| Crystal | Symmetry | Functional | Remark | ΔEf [eV per atom] |
|---|---|---|---|---|
| Li1 Mo1 Ta2 | P4/mmm | optB88-vdW | - | 0.21 |
| Be1 Se3 Te1 Zn3 | Pmm2 | PBEsol | - | -0.59 |
| Au4SnPbSb4 | C2/m | r2SCAN | - | -0.03 |
| TiPtS2Se2 | P-3m1 | r2SCAN+D3(BJ) | - | -0.91 |
| B2 Ca1 Ru3 | P6/mmm | r2SCAN | - | -0.29 |
| Mo1 Pd1 Zr2 | Fm3̄m | OFR2 | - | -0.35 |
| In2 P5 Sc3 | C2/m | PET-OMAD-S (machine-learned potential) | - | -0.84 |
| Au2 S3 Se1 Sn1 Zn1 | P1 | r2SCAN+SOC | doubtful: it includes the strain energy of another functional's geometry | -0.35 |
| F6 Li1 Rh1 | R3̄ | r2SCAN | - | -2.01 |
| Ba1 Ga2 In2 | I4/mmm | MS1 | - | -0.47 |
| K2 Pt3 Te4 | Fmmm | LDA | doubtful: it relaxed to a cell whose proportions differ from the given one's by over 8% | -0.55 |
| Bi2 Ca1 O1 S3 | Cm | r2SCAN | - | -1.16 |
| Ir1 Mg1 Ni1 Sc1 | F4̄3m | PBEsol | - | -0.54 |
| Cd6 S3 Se2 Te1 | P4̄m2 | r2SCAN | - | -0.74 |
| B1 Tb2 | R3̄m | r2SCAN | - | -0.10 |
| HgGa4Bi4Te | R3m | HSE06 | - | -0.09 |
| Ba2 H6 Zn1 | P3̄m1 | SevenNet-0 (machine-learned potential) | - | -0.40 |
| Cl6 Na2 Pb1 Sn1 | R3 | PBEsol | - | -1.41 |
| Al2 La1 Sc1 | Fm3̄m | PET-OMAD-S (machine-learned potential) | - | -0.33 |
| potassium calcium bromide | Cmcm | PET-OMat-S+D3(BJ) (machine-learned potential) | - | -2.24 |
| ordered Ge₀.₂Si₀.₈C | I4̄ | WC | doubtful: it includes the strain energy of another functional's geometry | -0.12 |
| Al1 La2 N5 Sc2 | R3m | r2SCAN+rVV10 | doubtful: it includes the strain energy of another functional's geometry | -1.59 |
| Li4 Ta1 W5 | Cmmm | r2SCAN | - | 0.61 |
| Ca1 Ga2 N3 P1 Si1 | Cm | r2SCAN | - | -0.72 |